Simulation summary

compound, case, functional, result
gaseous Zn(SMe)⁺, "singlet, cation of: (methanethiolato)zinc", ωB97X-D3(BJ), internuclear separation R(Zn–S) 2.147 Å
gaseous Zn(SH)2, name: bis(sulfanyl)zinc, ωB97X-D3(BJ), distance between the central Zn atom and a coordinating S atom 2.156 Å; θ(S–Zn–S) 179 deg